Calculated properties

Calculations on interstitial H in Fe15Ir [Pm-3m] with r²SCAN yield a binding energy Eb of one inserted H atom of -0.10 eV and a partial atomic volume of a single added H atom of 2.0 Å3.

Calculations on a (110)-oriented surface of ZrGe₇Si₁₆S₄₈ [C2] with r²SCAN yield a γ_surf of 0.46 J m⁻².

With r²SCAN, we obtain for Zr₄AsTe₅ [C2/m] a surface energy γ of the lowest-energy face in its most stable termination of 0.26 J m⁻² and a Φ (lowest-energy face, lowest-energy termination) of 4.62 eV.

With r²SCAN, we obtain for a (011̄5)-oriented surface of Ta₃C₂ [R3̄m] a γ_surf of 2.21 J m⁻².

With the study of adsorption in HSE06+D4 (starting from r²SCAN's structures), we obtain for a (0001)-oriented surface of Y₉In₃N₂ [P3̄m1] a H adsorption energy (HSE06+D4) of -1.46 eV, a N adsorption energy (HSE06+D4) of -3.08 eV and a hydrogen adsorption energy minus nitrogen adsorption energy using HSE06 with the D4 dispersion correction of 1.62 eV.

With r²SCAN+rVV10, we obtain for a neutral Ge vacancy in BiGeTe3 [P-31m] a total magnetic moment change ΔM upon vacancy formation of 0.00 μB.

Calculations on anti-CdI2-type tantalum hemicarbide (face: (0 0 1)) with LDA yield a γ_(001) for the most stable termination of 3.21 J m⁻² and a WF of the (001) termination with the lowest surface energy of 5.02 eV.

With r²SCAN, we obtain for neutral v_{Se} in Pb₄Bi₂Se₇ [R3̄m] (Se-rich) a defect formation energy of 1.97 eV.

With r²SCAN, we obtain for DyCoSi [Pnma] a mass density of 8.33 g/cm^3, a formation energy with respect to competing phases of 44 meV/atom and a D(EF) of 0.67 per eV per atom.

Calculations on Cu32Cd15MnO64 [I-4] with r²SCAN+U yield a formation enthalpy of -0.86 eV/atom.

Calculations on Sc₃TiO₆ [Ia3̄] with r²SCAN yield a mass density of 3.98 g/cm^3, a formation energy with respect to competing phases of 15 meV/atom and an E_coh of 7.05 eV/atom.

With r²SCAN+D4, we obtain for Nd₃N₂SeBr [Pnma] a formation enthalpy of -1.86 eV/atom.